amorphous InGaZnO4 generated with a cooling rate of 270 K/ps, Ga atom (neighbours O at 1.86, 1.92, 1.95, 2.01 and 2.10 Å; nearest metal Ga at 3.01 Å; 4.83 Å from the defect) at an O vacancy holding one H (charge 0; as H on metal; the missing O was bonded to 1 In, 1 Ga and 2 Zn; nearest metals Zn at 1.7 Å, In at 2.1 Å, Ga at 2.3 Å, Zn at 2.4 Å and In at 3.4 Å) by r2SCAN (remark: a learned potential made the glass; it may ionize in a larger cell; this form is never the stable one in HSE06) => site-projected s spin magnetisation (PAW sphere) 0.005 electrons, p spin population ρp inside the atom's PAW sphere 0.002 electrons, nd↑ − nd↓ in the atom's PAW sphere 0.001 electrons